Computed values

P2Se2O9 in Cc by DFT-r2SCAN (remark: signs depend on the cell's orientation) → second-harmonic coefficient (d33) -4.70 pm/V, second-harmonic coefficient (d11) 2.76 pm/V, second-harmonic coefficient (d12) 2.75 pm/V, second-harmonic coefficient (d13) 1.47 pm/V, second-harmonic coefficient (d31) -0.92 pm/V, second-harmonic coefficient (d32) -0.80 pm/V
β′-CuZn by DFT-r2SCAN → resistivity rise at 300 K 0.35 % per K, resistivity at 77 K 0.73 μΩ cm, resistivity of 8nm wire along best of three axes at 300 K 11 μΩ cm, current weighted mean free path at 300 K 19 nm, Drude lifetime at 300 K 13 fs, electronic thermal conductivity by Wiedemann Franz at 300 K 190 W/(m K)
body-centered cubic trisilver phosphate, 1s core orbital of oxygen by DFT-HSE06 → binding energy from the valence band top 528.51 eV
Cu$_3$SbF$_{12}$ in Im$\bar{3}$m by DFT-r2SCAN (remark: has imaginary modes) → most imaginary phonon frequency -86 cm-1
half-Heusler DyNiBi by DFT-r2SCAN → largest Pockels coefficient 8.87 pm/V, largest n3r 782 pm/V, largest n3r over the permittivity along the field 34.5 pm/V, refractive index 4.449
La4Co3MnO12 in P-1, at 600 K by r²SCAN+U → cubic forces at classical thermal displacements percent of harmonic 21, four phonon percent of heat carrying phonons scattering 10, tunnelling percent of conductivity 33
Na$_2$PtO$_2$ in Immm, calculated at 600 K by DFT-r2SCAN → lattice thermal conductivity (a) 20 W/(m K), lattice thermal conductivity (b) 4.4 W/(m K), lattice thermal conductivity (c) 3.1 W/(m K)
MgFeInO4 in Imma, at 300 K by r²SCAN+U → median free path (heat carriers) 150 nm, median speed (heat carriers) 3.6 km/s, median lifetime (heat carriers) 37 ps
Ag2SeF6 in C2/m, electrons by r²SCAN+SOC → Seebeck coefficient at 600 K (doping 1e+18 per cm³) -706 μV/K, Seebeck coefficient at 600 K (doping 1e+19 per cm³) -508 μV/K, Seebeck coefficient at 600 K (doping 1e+20 per cm³) -318 μV/K, Seebeck coefficient at 600 K (doping 1e+21 per cm³) -158 μV/K
rock-salt rubidium hydride in Fm$\bar{3}$m, hole-type charge carriers by r²SCAN+SOC → highest power factor over relaxation time (300 K) 21 ×10¹⁰ W/(m K² s), highest power factor over relaxation time (600 K) 56 ×10¹⁰ W/(m K² s), highest power factor over relaxation time (900 K) 80 ×10¹⁰ W/(m K² s)
Cu2B2Se3S in C2 by DFT-r2SCAN → rms displacement at 298 K (Se, a) 0.076 Å, rms displacement at 298 K (Se, b) 0.071 Å, rms displacement at 298 K (Se, c) 0.072 Å, rms displacement at 298 K (S, a) 0.070 Å, rms displacement at 298 K (S, b) 0.074 Å, rms displacement at 298 K (S, c) 0.073 Å
Ni$_2$CuAl in P4/mmm by DFT-r2SCAN → plasma energy (a) 3.5 eV, plasma energy (c) 5.0 eV